Computed values

When an indium dopant on a copper site in auricupride (AuCu₃) (1 in 24) is calculated with AM05 (remark: doubtful: it includes the strain energy of another functional's geometry), the substitution energy is 0.12 eV. When a cadmium dopant on an indium site in InGa₃P₃Sb (Pm) (1 in 4) is calculated with WC (remark: doubtful: it includes the strain energy of another functional's geometry), the substitution energy is 0.56 eV. We ran DFT-HSE06 on a selenium dopant on an antimony site (site 4 of 6) in In₅Al₃Sb₈ (Amm2) (1 in 16) (remark: doubtful: it includes the strain energy of another functional's geometry) and found that its substitution energy is 0.07 eV. We ran DFT-r2SCAN on a selenium dopant on an antimony site (site 2 of 2) in In₃AlAs₂Sb₂ (P3m1) (1 in 8) (remark: doubtful) and found that its substitution energy is -0.41 eV. We ran DFT-r2SCAN on a phosphorus dopant on a silicon site (site 4 of 10) in SnGe₂Si₅ (P3m1) (1 in 30) and found that its substitution energy is 0.41 eV. We ran MACE-MPA-0 (machine-learned potential) on a tungsten dopant on a niobium site in Ti₃NbN (R-3m) (1 in 7) and found that its substitution energy is 0.21 eV. When a vanadium dopant on a tantalum site (site 2 of 2) in HfZrTa₂Se₈ (Cm) (1 in 4) is calculated with r2SCAN+rVV10 (remark: doubtful), the substitution energy is -0.16 eV. We ran DFT-r2SCAN on a vanadium dopant on a manganese site (site 3 of 3) in La₂Mn₃RhP₄ (P-4m2) (1 in 9) (remark: doubtful: a missing or small moment may come from starting with too little spin, or none) and found that its substitution energy is -0.55 eV. When Mn substituting for Ru in RuRhPt2Al4 (P4mm) (1 in 4) is calculated with BEEF-vdW, the substitution energy is 1.38 eV. When an arsenic dopant on a silicon site in CaZn₂Si₂ (I4/mmm) (1 in 10) is calculated with PET-OMat-S (machine-learned potential), the substitution energy is -0.05 eV. When Pb substituting for As (4-fold site) in Ca2TiRh4As3 (P-4m2) (1 in 9) is calculated with r2SCAN+rVV10, the substitution energy is 1.79 eV. When Cd substituting for Au in Y3Au2Al3 (P31m) (1 in 6) is calculated with DFT-PBEsol, the substitution energy is 1.38 eV.